Calculated properties

crystal & symmetry & system & functional & remark & result \\
\hline
Cs$_2$MgPbSe$_2$S$_2$ & C2 & - & HSE06 hybrid DFT & - & average distance between Se and its 2 nearest neighbours 2.641 Å; average distance between S and its 2 nearest neighbours 2.514 Å \\
LaRh$_2$NiB & P4/mmm & - & DFT (PBEsol) & - & lowest ω$_{opt}$(Γ) (< 0 if imaginary) 79.14 cm⁻¹; phonon contribution to the basal-plane electrical resistivity at 300 K 14.19 μΩ-cm; ρ$_{ph}$(300 K) along c 23.61 μΩ-cm; λ 0.163; electron mean free path (EMFP) at 300 K 36.44 nm \\
Pt3MoSe2Te6 & P3m1 & - & HSE06 hybrid DFT & - & calculated E$_g$ 0.00 eV \\
Cd$_4$MgTe$_5$ & Imm2 & - & r2SCAN meta-GGA & - & lowest ω$_{opt}$(Γ) (< 0 if imaginary) 29.40 cm⁻¹; mean phonon thermal conductivity κ$_{ph}$ at a temperature of 300 K 4.332 W/(m K); isotropic average of the lattice thermal conductivity tensor at 300 K in the absence of isotopic disorder 4.393 W/(m K) \\
RuCo$_2$GeSi$_2$ & P4mm & - & HSE06 hybrid DFT & - & magnetic moment 0.33 μB/atom \\
Mg$_4$ZnCd$_3$In$_4$ & P$\bar{4}$3m & - & DFT (PBEsol) & - & cell volume per atom 23.7 Å3/atom \\
Sr$_2$Zn$_2$GeSn & P$\bar{6}$m2 & using the Ba$_2$Zn$_2$GeSn cell parameters & r2SCAN meta-GGA & doubtful & bulk resistivity at room temperature 108.2 μΩ-cm \\
TiMoRu3Ni3 & P4mm & - & DFT (PBEsol) & - & bulk resistivity at room temperature 25.0 μΩ-cm \\